hexagonal Fr₆O₂IBr [P6̄m2, hexagonal] | PBEsol | compression modulus: 12 GPa
tetragonal Co₃TaTi₄ [P4/mmm, tetragonal] | PBEsol | atomic volume: 14 Å³ per atom
CsBiS2 [R3m] | PET-OMat-S (machine-learned potential) | lowest zone-center optical phonon frequency (negative if imaginary): 37.50 1/cm
triclinic Ga₄Pb₃SrO₁₀ [P1, triclinic] | SevenNet-0 (machine-learned potential) | lowest zone-center optical phonon frequency (negative if imaginary): 39.03 1/cm
orthorhombic ZnHg₃CdSe₅ [Imm2, orthorhombic], under 4 GPa pressure | rev-vdW-DF2 | theoretical band gap: 0.0 eV
orthorhombic CuNa₄I₅ [Immm, orthorhombic] | PBEsol (remark: doubtful) | hole conductivity effective mass (directional harmonic mean): 1.420 m_0
tetragonal AlGa₂InP₄ [P4̄2m, tetragonal], fixed InGa₂AlAs₄ cell | DD-RSH-CAM | theoretical band gap: 1.7 eV
monoclinic Al₂S₃ [C2/m, monoclinic] | r2SCAN | lowest zone-center optical phonon frequency (negative if imaginary): 83.56 1/cm
monoclinic Bi₂STeSe [P2/m, monoclinic] | LDA | lowest zone-center optical phonon frequency (negative if imaginary): 42.88 1/cm
V2Pt2S6TeSe [Cm] | r2SCAN | net magnetization: 0.2 μB per atom
orthorhombic Au₂TaMg [Pmmm, orthorhombic], fixed MgTaIr₂ cell | r2SCAN | theoretical band gap: 0.0 eV
trigonal Cd₂RaP₂ [P3̄m1, trigonal] | PBEsol | hole conductivity effective mass (directional harmonic mean): 0.138 m_0 | Hill shear modulus: 33.17 GPa | aggregate Young's modulus Y (VRH): 83.22 GPa | elastic tensor component C11: 104.9 GPa | elastic tensor component C12: 31.42 GPa
trigonal ZnCdMg₄O₆ [P3̄m1, trigonal], -2.4% uniaxial deformation along [0001], cell otherwise fixed | M06-HF | theoretical minimum direct energy gap: 11.92 eV
orthorhombic GaAu₂Ta [Cmmm, orthorhombic] | HSE06 | electronic DOS in a window of about ±0.4 eV centered on the Fermi energy: 0.362 states/eV per atom | maximum zone-centre vibrational frequency of the computational cell: 151.4 1/cm
rhombohedral BaB₂PbO₆ [R3̄, rhombohedral], biaxially strained by +1% in the (101̄0) plane | MACE-MPA-0 (machine-learned potential) | E_strained − E_unstrained: 1.102 meV atom⁻¹ | average in-plane normal stress (+ tensile, − compressive): 1.228 GPa
CuAgAl2Br8 [C2] | PBEsol (remark: doubtful: it relaxed to a cell whose proportions differ from the given one's by over 8%) | me*: 0.34 m_0
rhombohedral Pb₇S₃Se₄ [R3m, rhombohedral] | PET-OMAD-S (machine-learned potential) | compression modulus: 50 GPa
tetragonal CrMgSr₂O₆ [I4/m, tetragonal] | r2SCAN | atomic volume: 11 Å³ per atom
Nb3Mo3RuIr [Pmm2] | PET-OMat-S (machine-learned potential) | compression modulus: 233 GPa
tetragonal SnZn₂Te₄ [I4̄, tetragonal] | SevenNet-l3i5+D3(BJ) (machine-learned potential) | lowest zone-center optical phonon frequency (negative if imaginary): 52.46 1/cm
LiAl3 [Cmmm], on the lattice of ZnAl3 | PBEsol+D3(BJ) | electronic DOS in a window of about ±0.2 eV centered on the Fermi energy: 0.379 states/eV per atom | ⟨vF⟩: 10.77 10⁵ m/s
SrScIr4 [F-43m] | PET-OMat-S (machine-learned potential) | lowest zone-center optical phonon frequency (negative if imaginary): 56.10 1/cm
TaNb2Co6Ga3 [Immm] | PBEsol+DMFT | largest persistent d-electron local moment in the paramagnet: 0.557 μB | largest instantaneous d-electron local moment: 1.697 μB | quasiparticle mass enhancement factor m*/mb: 1.997
monoclinic Bi₂Ba₆SbBr₃ [C2/m, monoclinic] | HSE06 (remark: doubtful: it includes the strain energy of another functional's geometry) | ΔH_mix relative to Ba₂SbBr (R3̄m) and Ba₂BiBr (R3̄m): 0.210 meV atom⁻¹
Cs2HgTe2 [I4/mmm] | r²SCAN+D3(BJ) | enthalpy of formation: -0.9 eV per atom
rhombohedral Mo₆Ta [R3̄m, rhombohedral], biaxially strained by +1% in the (0001) plane | r2SCAN | out-of-plane strain ε⊥ for the (0001) orientation: -0.942 %
trigonal Al₂CuNi₃ [P3m1, trigonal] | EAM (force field) (remark: doubtful: it relaxed to a cell whose proportions differ from the given one's by over 8%) | compression modulus: 85 GPa
ScCu3Ga2O6 [P-3m1], on the lattice of ScCu3In2O6 | GW (G0W0 from PBEsol) | theoretical band gap: 1.3 eV
B2 RhAl [Pm-3m], -2% biaxial strain in the (110) plane | HSE06 | electronic DOS in a window of about ±0.2 eV centered on the Fermi energy: 0.170 states/eV per atom | ⟨vF⟩: 7.934 10⁵ m/s | E_strained − E_unstrained: 14.60 meV atom⁻¹ | average in-plane normal stress (+ tensile, − compressive): -9.473 GPa
orthorhombic SbF₃ [Ama2, orthorhombic], under 1.5 GPa pressure | PET-OMAD-S+D3(BJ) (machine-learned potential) (remark: without LO-TO splitting) | maximum zone-center phonon frequency (no LO-TO splitting): 534 1/cm
OsOBr2 [Immm] | r²SCAN+D3(BJ) | crystal density: 7.255 g/cc | mean nearest-neighbour distance: 2.192 Å | a-axis lattice constant: 3.698 Å | b-axis length: 3.768 Å | lattice constant c: 12.02 Å | average distance from the Br site to its 2 nearest neighbors: 2.535 Å
monoclinic Nb₂TiBaO₈ [C2/m, monoclinic] | HSE06 | theoretical band gap: 4.6 eV